## SrNi2F6 (P-31m)
optPBE-vdW results
remark: doubtful
mean electron mass: 5.24 m_e